{"compound": "trigonal Sr₂YMn₂FeO₉", "space_group": "P3", "method": "r2SCAN+U", "maximum atomic magnetic moment μ_max [μB]": 3.85, "saturation magnetisation μ_0M_s [T]": 0.00, "energy gain of the FM state over the most stable alternative spin configuration [meV per magnetic atom]": -8}
{"compound": "Co3Au", "space_group": "P63/mmc", "method": "r2SCAN", "maximum atomic magnetic moment μ_max [μB]": 2.06, "saturation magnetisation μ_0M_s [T]": 1.37, "magnitude of the spin polarisation P at the Fermi energy [%]": 56, "energy gain of the FM state over the most stable alternative spin configuration [meV per magnetic atom]": 79}
{"compound": "rhombohedral BaHfTe₂", "space_group": "R3̄", "method": "r2SCAN", "maximum atomic magnetic moment μ_max [μB]": 0.28, "saturation magnetisation μ_0M_s [T]": 0.03, "energy gain of the FM state over the most stable alternative spin configuration [meV per magnetic atom]": 6}
{"compound": "Cr3Ge", "space_group": "P4/mmm", "method": "r2SCAN", "maximum atomic magnetic moment μ_max [μB]": 3.07, "saturation magnetisation μ_0M_s [T]": 0.62, "magnitude of the spin polarisation P at the Fermi energy [%]": 5}